Calculated properties

LDA gives a (110)-oriented tetragonal AgCu₅ surface (#123) (d_slab = 3.7 Å) a theoretical band-gap energy of 0.00 eV.
HSE06 predicts that the (001) surface of ScIrAl2 (Cmcm) (14.0 Å film) has a theoretical band-gap energy of 0.00 eV.
LDA gives a (100)-oriented tetragonal RbCaSb surface (#129) (d_slab = 13.3 Å) a theoretical band-gap energy of 0.97 eV.
HSE06 gives cubic CrSbSe (#198) a theoretical band-gap energy of 0.97 eV.
HSE12s predicts that a (110)-oriented orthorhombic K₂LiInAs₂ surface (#64) (d_slab = 4.9 Å) has a theoretical band-gap energy of 1.12 eV.
PBEsol0 predicts that SnBi2PbO6 (R3) has a theoretical band-gap energy of 3.64 eV.
TPSS gives monoclinic Ta₂Nb₂TiC₅ (#12) a theoretical band-gap energy of 0.00 eV.
LDA predicts that monoclinic Sc₂Cu₄Ni₂Ge (#12) has a theoretical band-gap energy of 0.00 eV.
AM05 gives tetragonal AuCuAg₂ (#123) a theoretical band-gap energy of 0.00 eV.
PBEsol gives trigonal Sr₃Ca₃Zn₄Ga₂ (#156) a theoretical band-gap energy of 0.00 eV.
r2SCAN gives the (11-20) surface of Sr2PdAl (R3m) (17.4 Å film) a theoretical band-gap energy of 0.00 eV.
HSE06 gives monoclinic Y₅ScNi₂Zn₄ (#12) a theoretical band-gap energy of 0.00 eV.
PBEsol predicts that hexagonal La₂Rh₃Ge (#194) has a theoretical band-gap energy of 0.00 eV.
HSE06 predicts that tetragonal K₄SrCd₃Bi₄ (#121) has a theoretical band-gap energy of 0.47 eV.
WC gives a (100)-oriented tetragonal CdZn₂O₃ surface (#119) (d_slab = 6.6 Å) a theoretical band-gap energy of 0.92 eV.
rMS-RPBEl predicts that a (101̄0)-oriented hexagonal Ag₅Se surface (#189) (d_slab = 4.4 Å) has a theoretical band-gap energy of 0.00 eV.